reaction MoCp(CO)2(NO)* → Mo(CO)2(NO)* + (Cp)* on Mo(110) precovered with 1.7 (Cp) per nm², simulation cell of 1.75 nm² in the surface plane | RPBE//rev-vdW-DF2 (remark: the barrier may be too high, as the path starts above the reactants' lowest state) | energy of the transition state relative to the gas-phase reactant -0.05 eV
reaction Ir(EtCp)(cod)* → Ir(EtCp)* + cod* on Ir(111) precovered with 7.4 O per nm², 1.61 nm² cell, cod: 1,5-cyclooctadiene | r²SCAN+rVV10//rev-vdW-DF2 (remark: the same calculation in rev-vdW-DF2 missed its lab check on clean surfaces' barriers; DFT didn't follow the whole path) | energy of the transition state relative to the gas-phase reactant 0.28 eV
Al(CH$_{2}$CHCH$_{2}$)(C$_{2}$H$_{5}$)$_{2}$(a) → Al(CH$_{2}$CHCH$_{2}$)(C$_{2}$H$_{5}$)(a) + C$_{2}$H$_{5}$(a), NiAl(110), Al/Ni termination | RPBE//rev-vdW-DF2 | energy of the transition state relative to the gas-phase reactant 0.54 eV
reaction Ru(cymene)(tmm)* → Ru(cyclo[C(CH(CH3)2)CHCHC(CH2)CHCH])(tmm)* + H* on Ru(0001) precovered with 5.0 H per nm², 1.59 nm² cell, cymene: p-cymene, tmm: trimethylenemethane | rev-vdW-DF2 (remark: this method missed its lab check on clean surfaces' barriers; the search may have missed a lower arrangement of the layer; any barrier to entering the layer is left out) | energy of the transition state relative to the gas-phase reactant -1.37 eV
the reaction cyclo[CH2CH2CH2CHCH]* → cyclo[CH2CH2CHCHCH]* + H* on Cu(111) | RPBE//rev-vdW-DF2 | energy of the transition state relative to the gas-phase reactant 1.86 eV
cyclo[C(CH$_{2}$CH$_{3}$)CH$_{2}$CH$_{2}$CH$_{2}$CH]* + * → cyclo[C(CH$_{2}$CH$_{3}$)CH$_{2}$CH$_{2}$CHCH]* + H* over Co(0001) | RPBE//rev-vdW-DF2 | energy of the transition state relative to the gas-phase reactant 1.12 eV
reaction Cu(acac)2* → Cu(acac)* + acac* on Al-terminated θ-CuAl2(001) precovered with 5.5 CH3 per nm², 1.83 nm² cell, acac: acetylacetonate | RPBE//rev-vdW-DF2 (remark: the saddle has no imaginary mode on a rigid slab; the surface itself rearranges; the layer rearranges into a higher form than its reference, and a lower one may exist) | energy of the transition state relative to the gas-phase reactant 0.72 eV
the reaction N2* → 2 N* on Si-terminated tetragonal MoSi2(112) precovered with 9.7 N per nm², 1.24 nm² cell | rev-vdW-DF2 (remark: this method missed its lab check on clean surfaces' barriers; the layer has a lower arrangement that the search missed; the surface itself rearranges; may include a further rebuilding of the surface) | energy of the transition state relative to the gas-phase reactant 0.70 eV | energy of the transition state less that on the clean surface, both relative to the gas -0.21 eV
bond-breaking step that turns adsorbed C$_{2}$H$_{6}$ into adsorbed C$_{2}$H$_{5}$ plus hydrogen adatom on Al/Rh-terminated RhAl(110) | RPBE//rev-vdW-DF2 | energy of the transition state relative to the gas-phase reactant 1.19 eV
the reaction SiBr2I2* → SiBrI2* + Br* on Si-terminated C49-TiSi2(021) (axes a < c < b) | RPBE//rev-vdW-DF2 (remark: the path may rise further; only an estimate, as no saddle converged) | energy of the transition state relative to the gas-phase reactant 0.50 eV
splitting of chemisorbed SiHI$_{3}$ into adsorbed SiHI$_{2}$ and an iodine adatom on Si-terminated TaSi$_{2}$(10$\bar{1}$2) | RPBE//rev-vdW-DF2 | energy of the transition state relative to the gas-phase reactant 0.60 eV
formation of Zn(C$_{2}$H$_{5}$)* and hfac* from Zn(C$_{2}$H$_{5}$)(hfac)* on the Rh(111) substrate, hfac: hexafluoroacetylacetonate | RPBE//rev-vdW-DF2 | energy of the transition state relative to the gas-phase reactant 0.14 eV
reaction Co(iPr-amd)2* → Co(iPr-amd)* + iPr-amd* on Co/Si-terminated CoSi(100), iPr-amd: N,N'-diisopropylacetamidinate | optB88-vdW//rev-vdW-DF2 (remark: the same calculation in rev-vdW-DF2 missed its lab check; the barrier may be far too high, as the path may not begin at the reactant's lowest pose; only an estimate, as no saddle converged) | energy of the transition state relative to the gas-phase reactant -3.10 eV
O transfer to the surface (RuO$_{4}$* → RuO$_{3}$* + O*) on the Al-terminated RuAl(100) slab with a preadsorbed Ru layer of 22.3 atoms nm⁻², simulation cell of 1.07 nm² in the surface plane | r²SCAN+rVV10//rev-vdW-DF2 (remark: the same calculation in rev-vdW-DF2 missed its lab check on clean surfaces' barriers; the surface itself rearranges; the layer rearranges into a lower form than its reference; the layer is metastable) | energy of the transition state relative to the gas-phase reactant -7.47 eV | energy of the transition state less that on the clean surface, both relative to the gas 0.04 eV